Calculated properties

LaNiRuGe2 in I-4m2, (100) face, film 6.1 angstroms in thickness / r²SCAN+rVV10 / E_vac − E_F: 3.78 eV
NbCrPt6 in P4/mmm, V substituting for Cr, 1 in 4 / HSE06 (remark: doubtful: it includes the strain energy of another functional's geometry) / substitutional energy: -0.96 eV